Q: What does HSE06 ΔSCF on r2SCAN+rVV10 geometries give for a surface O atom (bonded to 4 Mg, and to Mo of the adsorbate; 0.5 Å above the adsorbate-free surface's top heavy atom) beside intact adsorbed MoO2Cl2 on bare MgO(100) (coverage 0.71 per nm²) (remark: its lab check passed, but had no case like this; a bond of the surface opens)?
A: The BE(O 1s) relative to E_vac of the surface prior to adsorption (single-line experimental calibration) is 535.11 eV and the O 1s BE shift from the substrate signal is 1.41 eV.